DFT results

Compound & Space group & Theory & Average electron effective mass [m0] \\
\hline
ordered K0.5Na0.5TlO & Cm & r2SCAN & 0.43 \\